gaseous InCl2(dmp), name: dichloro(3-dimethylaminopropyl)indium by G0W0@ωB97X-D3(BJ)//ωB97X-D3(BJ) (remark: not checked against measurements) → binding energy of occupied level 2, counted from the highest, with levels of like energy grouped 10.6 eV, binding energy of occupied level 3, counted from the highest, with levels of like energy grouped 10.6 eV, binding energy of occupied level 4, counted from the highest, with levels of like energy grouped 11.2 eV, binding energy of occupied level 5, counted from the highest, with levels of like energy grouped 11.4 eV, binding energy of occupied level 6, counted from the highest, with levels of like energy grouped 12.7 eV, binding energy of occupied level 7, counted from the highest, with levels of like energy grouped 12.8 eV
hydroxylated rutile SnO2(110) with 4.7 terminal OH and 4.7 bridging OH per nm², reaction O-H* + Sn(OtBu)4 → O-Sn(OtBu)3* + tBuOH (first ligand exchange), 1.29 nm² supercell by r2SCAN+rVV10 (remark: crowded by its periodic images; sensitive to the slab's thickness) → ZPE correction to the adsorption energy of the unreacted adsorbed state -0.07 eV
near-interface N vacancy in Si2N2O/Si(001), d = 0.2 Å into Si from interface 1, 3 bonded Si neighbours by HSE06 (remark: one site in one model; the defect moves or rebonds away from this site) → net spin magnetic moment in charge state +1 0.00 μB, shortest Si-Si distance across the vacancy in charge state +1 3.13 Å
short-circuited Rh(111)/Hf0.5Zr0.5O2(111)/Rh(111) capacitor with the film in the ferroelectric Pca2_1 phase, 6 cation planes thick, ordered alloy, fcc Rh strained to fit the film, abrupt single-domain model, polarization counted from cubic fluorite, with 1 O added for each outermost cation at its top interface, polarized toward the top interface by r2SCAN+rVV10 (remark: not checked against measurements) → out-of-plane electric field in the film (negative when opposite to the polarization) 5.3 MV/cm